{"compound": "AuPd14Y", "space_group": "P4/mmm, No. 123", "method": "DFT-r2SCAN", "real part of the dielectric function at 633 nm": -12, "absorptive part ε2 of the complex permittivity for 633 nm light": 17}
{"compound": "Mo4N3", "space_group": "Imm2, No. 44", "method": "DFT-r2SCAN", "real part of the dielectric function at 633 nm": 3.5, "absorptive part ε2 of the complex permittivity for 633 nm light": 26}